First-principles data

r2SCAN+rVV10 run on (2×2)-O_fcc/Ir(111) at θ_O = 0.25, surface Ir atom (bonded to O and 9 Ir, and to Ge of the adsorbate; 1.2 Å below the adsorbate-free surface's top heavy atom; one of 3 alike) beside reacted GeCl4 (split into ClGe (on Ir) and 3 × Cl (on Ir)), adsorption density 0.98 nm⁻² (remark: other products may be lower) finished: iridium–oxygen bond length = 2.06 angstrom, length of the shortest iridium–iridium bond = 2.70 angstrom, largest bonded Ir–Ir distance = 2.79 angstrom, bond length between surface Ir and adsorbate Ge = 2.43 angstrom